First-principles data

gas-phase protolysis TiCpCl3 + CH3OH → Ti(CH3O)Cl3 + CpH / ωB97M-V//ωB97X-D3(BJ) (remark: this method missed its lab check on activation energies; part of the path wasn't followed, so the barrier may be higher) / singlet TS enthalpy relative to isolated reactants (T = 298 K): 105.3 kJ/mol
ZB ZnS(110) at a coverage of 1 H2S per top-layer Zn (2/3 as H2S*, 1/3 as SH* + H*), band of the wag of SH2 bonded to Zn (mixed with the rock of SH2 bonded to Zn; the higher in wavenumber of 2 such; one mode per cell) at the reacting site before the step S-H* + SiMe3(NMe2) → S-SiMe3* + HNMe2, 1.2 nm² surface cell / GGA-PBEsol / band position (harmonic approximation): 653 cm⁻¹
Mg_Mo in MoSi2(110) (tetragonal, Mo/Si termination, site depth 2.3 Å) / rev-vdW-DF2 / signed vertical distance of Mg above the clean slab's top atoms: -2.08 Å / Δr(Mg) relative to the lattice site: 0.23 Å / closest magnesium–silicon contact distance: 2.68 Å / closest magnesium–molybdenum contact distance: 2.97 Å / net Bader charge of Mg: 1.53 e / maximum host-atom displacement Δr_max: 0.37 Å
diamond-cubic Ge (space group Fd-3m), interstitial Ti, at the measured lattice, charge +2, spin 1, about C3v symmetry, nucleus: Ti with 10 Ge at 2.57 to 2.93 Å, part of the defect and with the most spin / DD-PBE0 on HSE06 geometries / N↑ − N↓ in the atom's Voronoi cell: 1.339 electrons
clean rutile TiO2(110) surface, C atom (in C5HF6O2; bonded to O and 2 C; one of 2 alike) of reacted hexafluoroacetylacetone (enol) (split into C5HF6O2 (on Ti) and H (on O)), surface coverage 0.87 nm⁻² / PBEsol ΔSCF on r2SCAN+rVV10 geometries (remark: its lab check passed, but had no case like this; other products may be lower) / C 1s binding energy (referenced to the vacuum level of the adsorbate-free surface, calibrated to one measured line): 293.04 eV
SiO2(101) (α-cristobalite, 4.9 single silanols/nm²), band of the O-H stretch of weakly hydrogen-bonded OH bonded to Si (the higher in wavenumber of 2 such; one mode per cell) at the reacting site after the step O-Ru(C5H5)* + H2O + H2O → O-Ru(OH)* + CpH + H2O (earlier: RuCp2 binds at O-H and loses Cp as CpH), 1.6 nm² surface cell / rev-vdW-DF2 (remark: the product may have lower forms) / average length of the bonds undergoing the stretching vibration: 0.978 Å
a shorted capacitor of wurtzite AlN (0001) between RuAl(110) electrodes, 8 cation planes thick, CsCl-type RuAl strained to fit the film, abrupt single-domain model, polarized from bottom to top, with one N moved from the film's outermost layer into the electrode at the bottom interface, one per 83 Å², neutral cell, planes counted from the interface that the polarization points away from / r2SCAN+rVV10 (remark: not checked against measurements; the electrode is strained by up to 6.2%) / mean net Bader charge on the cations of cation layer 1: 2.33 e / mean net Bader charge on the cations of cation layer 2: 2.40 e / mean net Bader charge on the cations of cation layer 3: 2.40 e / mean net Bader charge on the cations of cation layer 4: 2.40 e / mean net Bader charge on the cations of cation layer 5: 2.40 e / mean net Bader charge on the cations of cation layer 6: 2.40 e
a-InGaZnO (In:Ga:Zn = 1:1:2), Ga atom (neighbours O at 1.84, 1.84, 1.88 and 2.11 Å; H at 1.90 Å; nearest metal Zn at 2.94 Å; 1.9 Å from the defect) at an O vacancy holding one H (charge 0; as H on metal; the missing O was bonded to 1 In, 1 Ga and 2 Zn; nearest metals In at 1.6 Å, Zn at 2.3 Å, Zn at 2.4 Å, Ga at 2.4 Å and Ga at 3.5 Å) / r²SCAN (remark: not checked against measurements; a learned potential made the glass; this method's Ga and In couplings were 30 to 70% too small in two measured radicals; the isotropic part lacks core polarization; this form is never the stable one in HSE06) / ⁶⁹Ga isotropic hyperfine coupling constant: 94.0 MHz / smallest-magnitude principal component of the ⁶⁹Ga HFC tensor: 79.0 MHz / intermediate-magnitude ⁶⁹Ga A-tensor principal component: 81.0 MHz / ⁶⁹Ga hyperfine coupling A_zz (largest-magnitude principal value): 121 MHz
Y(OH)F(H2O)–OY(OH)2(H2O) + H3O⁺(aq) (Y–O acid hydrolysis, Y2O3 cluster model), with 3 extra water molecules treated explicitly, 1 mol L⁻¹ etchant, via hydrolysis / ωB97M-V/SMD//B3LYP-D4 (remark: this method missed its lab check; the metal has fewer neighbors than in many solids, so may react far more easily than its film; the metal may hold too few waters; ωB97M-V's barriers on metals are below measured ones; forms with a further bridge, which can be much lower, were left out) / Gibbs free energy barrier at 25 °C (largest rise from the reactants or any preceding minimum): 50.8 kJ/mol / log10 of the pseudo-first-order Eyring rate constant per bond in s⁻¹ at 25 °C and 1 mol/L etchant: 3.9
single Cs atom on suspended single-layer 1T-TiS2 with one V_S in the top face, at the site where it settles coming from above, 47 atoms per repeat unit of the sheet / r2SCAN+rVV10 / E_vac − E_F on the atom's side: 4.57 eV
non-crystalline In-Ga oxide of metal composition In:Ga = 1:5, H atom (neighbours Ga at 1.63 Å (which has 3 O), In at 2.36 Å (5 O); nearest O at 2.60 and 2.65 Å) at an O vacancy holding one H (charge 0; as H on metal; the missing O was bonded to 1 In and 2 Ga; nearest metals Ga at 1.8 Å, Ga at 2.2 Å, In at 2.2 Å, Ga at 2.9 Å and Ga at 3.3 Å) / r²SCAN (remark: a learned potential made the glass; it may ionize in a larger cell; this form is never the stable one in HSE06) / local s spin magnetization inside the PAW sphere: 0.001 electrons
non-crystalline In-Zn oxide of metal composition In:Zn = 1:3, In atom (bonded to 5 O at 2.08 to 2.24 Å), no defects, quench #5 / LAK on r2SCAN geometries (remark: such values missed their lab check, which had only other elements; a learned potential made the glass; the sign means little, as η is near 1) / QCC C_Q for In-115: -133 MHz
non-crystalline In-Zn oxide of metal composition In:Zn = 5:1, In atom (bonded to 6 O; 3.61 Å from the defect) at an O vacancy holding two H (charge +2; as one H on metal and a hydroxyl; the missing O was bonded to 2 In and 1 Zn; nearest metals Zn at 1.9 Å, In at 2.3 Å, In at 2.5 Å, Zn at 2.7 Å and In at 3.4 Å) / r²SCAN (remark: not checked against measurements; a learned potential made the glass; without the cell's charged background, about 0.2 eV higher per unit of positive charge; with the core hole its sign may differ) / initial-state In 1s core-level binding energy shift relative to the In average in the defect-free film: 0.49 eV / initial-state In 1s core-level shift (CLS) from the same atom's binding energy in the pristine structure: -0.01 eV
alpha-quartz GeO2 (space group #152), La_i migration, path: the lowest for long-range travel along one line, charge +3 / HSE (remark: a rival form or path lies close; depends on the cell's size; not checked against measurements) / migration volume (positive if pressure raises the barrier): -1.5 Å3 / biaxial strain sensitivity of the activation energy for migration, (001) plane, tension positive: -18 meV/% / min. dE_m/dε over orientations (uniaxial stress ∥ [100], tensile ε > 0): -97 meV/% / largest (most positive) strain coefficient of the migration energy among orientations, under uniaxial tension along [100]: 39 meV/%
Si (Fd-3m) with Be on 3.12% of the Si sites (1.5×10²¹ cm⁻³), periodic array of neutral dopants, at the undoped r2SCAN lattice, no spin-orbit coupling / TASK on r2SCAN geometries (remark: not checked against measurements) / VBM position above E_F in the charged, jellium-compensated undoped cell with the same hole count: 0.669 eV
ZrN (space group #225), antimony at the nitrogen position / PBEsol on r2SCAN geometries (remark: not checked against measurements) / heat of solution of antimony (references: bulk Sb, N2): 9.45 eV